First-principles data

BiCu$_2$O$_3$ in P2$_1$/m
functional: r2SCAN+U+rVV10
ρ$_{calc}$: 7.69 g/cm^3
E$_{compound}$ − E$_{competing}$ phases: 89 meV per atom

MnAg$_3$In$_2$ (0001) surface in P$\bar{3}$m1
functional: r²SCAN
work function: 3.86 eV

ordered Ge$_{0.6}$Si$_{0.4}$ in P4$_1$2$_1$2
functional: HSE
calculated minimum vertical gap between the valence and conduction bands: 2.30 eV
bandgap calculated with spin–orbit coupling (SOC): 1.88 eV
observed: Ge0.6Si0.4 (alloy, amorphous): optical gap 1.41 eV (film, hydrogenated alloy)

VS in Cmcm
functional: r²SCAN
net magnetic moment μ: 0.00 μ_B/atom

B$_3$AsP$_2$ in Cc
functional: r²SCAN
heat of formation: -0.35 eV per atom

IrWTe$_4$ (0 0 1) surface in Pmn2$_1$, slab: large
functional: RPBE
DFT-RPBE OH adsorption energy: 1.22 eV
DFT-RPBE OOH adsorption energy: 4.45 eV
E$_{ads}$(OH) − E$_{ads}$(OOH) (RPBE): -3.23 eV

Ti$_3$Re$_2$AuHg in P4/mmm
functional: r²SCAN
net magnetic moment μ: 0.00 μ_B/atom

TaCo in Cmcm
functional: r²SCAN
heat of formation: -0.14 eV per atom